Computed values

formula, symmetry, system, method, remark, result
HfNBr3* dissociation to HfNBr2* + Br* on the HfN(100) surface exposing both Hf and N, -, -, RPBE//rev-vdW-DF2, -, activation barrier from the adsorbed reactant 0.41 eV
amorphous In-Ga-Zn oxide (In:Ga:Zn = 1:4:1), -, "O atom (bonded to 2 Ga and 1 Zn; 3.32 Å from the defect) at interstitial H (charge -1; as a hydroxyl; nearest metals Ga at 2.4 Å, In at 2.7 Å, Ga at 3.0 Å, Ga at 3.3 Å and Ga at 3.4 Å)", r²SCAN, "such values missed their lab check; a learned potential made the glass; metals trap two of the electrons, and in HSE06 such forms are almost never as stable as charge +1; includes a lasting rearrangement of the glass", quadrupole coupling C_Q of ¹⁷O 4.76 MHz; field-gradient asymmetry η 0.51
Hf substituting for Si near the interface between HfO2 and Si(001), -, "1.3 Å into the Si from interface 2, the lower (001) face of Si against HfO2, at a site bonded to 4 Si", HISS, one site in one model; includes a wider rearrangement of the stack; not converged with the cell's size; its depth differs with its charge, transition level above valence band of Si (+2/0) 0.78 eV
ZnO, -, "nitrogen–hydrogen defect pair (N_O–H_i), net spin 1 μB at charge +1 and 0 μB at charge 0, in a metastable form at charge 0", HISS, such values missed their lab check, "relaxation energy (charge +1, from the geometry of charge 0) 0.93 eV; relaxation energy (charge 0, from the geometry of charge +1) 1.34 eV"
reaction MoCp(CO)2(NO)* + O* → MoCp(CO)(NO)* + CO2* on Mo(110) precovered with 4.6 O per nm², -, 1.75 nm² cell, harmonic transition-state theory on RPBE//rev-vdW-DF2, "the barrier may be too high, as the path starts above the reactants' lowest state; may be too fast, as any rise to the separated fragments isn't counted", "log10 of the forward rate constant in s⁻¹ (200 °C, per site at unit coverages) -19.7; log10 of the forward rate constant in s⁻¹ (300 °C, per site at unit coverages) -13.9; log10 of the forward rate constant in s⁻¹ (400 °C, per site at unit coverages) -9.9"
antipolar orthorhombic (Pbca) HfO2 with Gd on 6.25% of the cation sites and compensating vacancies on 1.56% of the O sites, -, "clamped to the polar phase's (111) plane at +2% biaxial strain, in its own lowest orientation, one quasi-random Hf30Gd2O63 cell", r2SCAN+rVV10, -, effective coordination number of Gd 7.0; mean bond length of Gd 2.336 Å; effective coordination number of Hf 6.6; mean bond length of Hf 2.140 Å; effective coordination number of O 3.4; mean bond length of O 2.145 Å
Ti substituting for Mo at the coincidence interface of tetragonal MoSi2(110) with Ti-terminated TiN(111), -, "one solute atom per 0.71 nm², matched at 4:9 surface cells, rotated by 0.1°, TiN strained by 0.9% and 0.6%", r²SCAN, "not checked against measurements; an idealized interface, with no sites tried inside the TiN; may not be fully relaxed; the conductor would break within itself first", free-surface segregation energy from a substitutional site in bulk MoSi2 (negative if bound) (solute on the MoSi2 fracture surface) -0.93 eV
"slab model of the tetragonal ZrO2 (001) surface (P42/nmc, free-standing, 2 cation layers)", -, "indexed on a 3.6 × 3.6 × 5.2 Å cell, with 2 H2O taken up on each face per 26 Å² cell", r2SCAN+rVV10, not checked against measurements; it may have no barrier to the lower form; sensitive to the arrangement of H; only metastable, mean bond length of O bound to 4 cations (at the face with the higher vacuum level) 2.22 Å; mean Bader charge of O bound to 4 cations (at the face with the higher vacuum level) -1.33 e; mean bond length of OH bound to 2 cations (at the face with the higher vacuum level) 2.22 Å; mean Bader charge of OH bound to 2 cations (at the face with the higher vacuum level) -0.69 e
amorphous 10:1:1 indium-gallium-zinc oxide, -, "In atom (bonded to 5 O; 3.03 Å from the defect) at an O vacancy holding two H (charge 0; as two H on metals; the missing O was bonded to 3 In and 1 Ga; nearest metals Ga at 1.8 Å, In at 2.3 Å, In at 2.4 Å, In at 2.5 Å and In at 3.6 Å)", LAK on r2SCAN geometries, "such values missed their lab check, which had only other elements; a learned potential made the glass; includes a lasting rearrangement of the glass", quadrupole coupling C_Q of ¹¹⁵In 198 MHz
YAl3N4, Cm, "aluminum-site bismuth, an ordered alloy, on the 2a site with 4 N neighbours at a mean 1.96 Å", r²SCAN, -, Bader charge of the Bi atom (defect charge +2) 1.78 e; Bader charge of the Bi atom (defect charge +1) 1.49 e; Bader charge of the Bi atom (defect charge 0) 1.31 e; Bader charge of the Bi atom (defect charge -1) 0.77 e; Bader charge of the Bi atom (defect charge -2) 0.34 e
"CH3CH* → CH3C* + H* on D0₂₃-ZrAl3(110), Al-terminated", -, -, rev-vdW-DF2, not checked against measurements, reaction energy (each species adsorbed separately) 0.58 eV
amorphous 1:3:2 indium-gallium-zinc oxide, -, "O atom (neighbours Ga at 1.84 Å (which has 4 O), Ga at 1.88 Å (4 O), Ga at 1.98 Å (5 O), In at 2.53 Å (6 O); 2.4 Å from the defect) at an O vacancy (charge +2; the missing O was bonded to 1 In, 2 Ga and 1 Zn; nearest metals In at 2.1 Å, Zn at 2.3 Å, Ga at 2.4 Å, Ga at 2.4 Å and In at 2.8 Å), 1 eV broadening, energy scale calibrated to ZnO's measured peak", r2SCAN with half a core hole, not checked against measurements; a learned potential made the glass, peak cross-section of the O K-edge absorption (1st of 3 peaks) 1.27 Mb; peak cross-section of the O K-edge absorption (2nd of 3 peaks) 1.29 Mb; peak cross-section of the O K-edge absorption (3rd of 3 peaks) 0.81 Mb
C, Fd-3m, "Ge on C's site next to interstitial H, net spin 0 μB at charge +1 and 1 μB at charge 0", DD-r2SCAN, it has rearranged away from the named sites; the pair isn't bound at some charges, transition level above valence band (+1/0) 1.45 eV; transition level below conduction band (+1/0) 4.14 eV
InGaZnO4, P2/m, "nitrogen–nitrogen defect pair (N_O–N_O), Ga and Zn ordered in rows, charge +1, spin 1/2, on the O site with 2 Ga and 2 Zn at a mean 1.99 Å and the O site with 2 Ga and 2 Zn at a mean 1.99 Å, about C2h symmetry, nucleus: Zn with 4 O at 1.97 to 2.25 Å and 1 N at 2.29 Å, 2.29 Å from the atom with the most spin, mean of 4 alike", HSE, -, quadrupole coupling eQVzz/h of ⁶⁷Zn 17.2 MHz; field-gradient asymmetry η 0.41; net spin on the atom (in its Voronoi cell) 0.023 electrons; net s spin on the atom (in its PAW sphere) 0.004 electrons; net p spin on the atom (in its PAW sphere) 0.007 electrons; net d spin on the atom (in its PAW sphere) 0.007 electrons
the reaction SiHCl3* → SiCl3* + H* on Si-terminated IrSi(011) (axes b < a < c) precovered with 7.6 Si per nm², -, 1.57 nm² cell, harmonic transition-state theory on optB88-vdW//rev-vdW-DF2, "the same calculation in rev-vdW-DF2 missed its lab check on clean surfaces' barriers; may be too fast, as any rise to the separated fragments isn't counted", log10 of the forward rate constant in s⁻¹ (200 °C) 9.7; log10 of the forward rate constant in s⁻¹ (300 °C) 10.1; log10 of the forward rate constant in s⁻¹ (400 °C) 10.4; log10 of the reaction probability per collision from the gas (300 °C) -1.4
bare α-Al2O3 (0001) substrate, -, "F atom (in F3S; bonded to S; F-S 1.60 Å) of reacted SF4 (split into F3S (on O) and F (on Al)), coverage 0.73 per nm²", r2SCAN ΔSCF on r2SCAN+rVV10 geometries, "its lab check passed, but had no case like this; other products may be lower", "core-level F 1s binding energy (from the vacuum level of the adsorbate-free surface, calibrated to one measured line) 692.05 eV"
Si on Ga's site near the interface of amorphous Al2O3 on amorphous InGa3Zn2O8, -, "0.3 Å into the amorphous InGa3Zn2O8 from interface 1, at a site bonded to 4 O, Fermi level at the VBM of amorphous InGa3Zn2O8, against Si and α-Ga", HISS, one site in one model; a hybrid's energy for a metal is a doubtful reference; not checked against measurements, formation energy (charge +1) -5.68 eV
Si, -, "gold–tin defect pair (Au_Si–Sn_Si), charge +1, spin 1, about C3v symmetry, nucleus: Si with 4 Si at 2.35 to 2.36 Å, 7.72 Å from the atom with the most spin, mean of 6 alike", DD-PBE0 on HSE06 geometries, the ground state is unsure, net spin on the atom (in its Voronoi cell) 0.014 electrons
aqueous cleavage of the Si-Si bond of SiH(OSiH3)2-SiH3 (a cluster model of silicon's native oxide) by F⁻ with NH4⁺, -, "3 further explicit waters, etchant at 1 mol/L, its parts already together, associative path", ωB97M-V/C-PCM//B3LYP-D4, "this method missed its lab check; the change with temperature is unreliable; B3LYP-D4 and ωB97M-V disagree, so the saddle may be misplaced", "log10 of the Eyring rate per bond in s⁻¹ (80 °C, 1 mol/L of preassociated etchant) 2.7"
W substituting for Sc at the Σ3 (112)[1-10] symmetric tilt grain boundary in L1_2 Al3Sc, -, "substituting for Sc 0.9 Å from the boundary plane, one solute atom per 1.64 nm²", r²SCAN, not checked against measurements, segregation energy from a substitutional site in bulk Al3Sc (negative if bound) -0.54 eV
monoclinic HfO2, P21/c, "strontium–vacancy defect pair (Sr_Hf–v_O), charge -1, spin 1/2, on the O site with 3 Hf at a mean 2.08 Å, about C1 symmetry, nucleus: O with 4 Hf at 2.17 to 2.28 Å, 2.18 Å from the atom with the most spin", DD-PBE0 on HSE06 geometries, -, isotropic ¹⁷O hyperfine coupling a -23.1 MHz; axial ¹⁷O hyperfine coupling b (A∥ = a + 2b) -5.78 MHz; quadrupole coupling eQVzz/h of ¹⁷O 0.65 MHz; net spin on the atom (in its Voronoi cell) 0.090 electrons
CH3CHO* dissociation to CH3CO* + H* on the RuAl(110) surface exposing both Al and Ru, -, -, rev-vdW-DF2, -, C-H distance in the transition state (breaking bond) 1.37 Å; magnitude of the transition state's imaginary frequency (rigid slab) 237 cm-1; net Bader charge on the adsorbate in the transition state -0.86 e; zero-point correction to the forward barrier -0.05 eV
"a single Cu adatom at an A step (with a square microfacet), with Sn in every second site of its edge, of Cu(111)", -, -, transition-state theory on PBEsol with r2SCAN+rVV10's prefactor, "the same calculation in r2SCAN+rVV10 missed its lab check on barriers; the adatom is metastable, as it's lower once it enters or rearranges the surface; the added element's arrangement is assumed; the prefactor is assumed, and may be tenfold off", rate per path of descending the step by exchange (25 °C) 2.3e+09 s⁻¹; rate per path of descending the step by exchange (100 °C) 1e+10 s⁻¹; rate per path of descending the step by exchange (250 °C) 5.2e+10 s⁻¹; rate per path of descending the step by exchange (400 °C) 1.3e+11 s⁻¹
the reaction CH3CH2CH2C* → CH3CH2CHC* + H* on Ir(100), -, -, harmonic transition-state theory on rev-vdW-DF2, this method missed its lab check on barriers, "log10 of the forward rate constant in s⁻¹ (200 °C) 7.4; log10 of the forward rate constant in s⁻¹ (300 °C) 8.4; log10 of the forward rate constant in s⁻¹ (400 °C) 9.2; log10 of the backward rate constant in s⁻¹ (300 °C, per site at unit coverages) 6.6"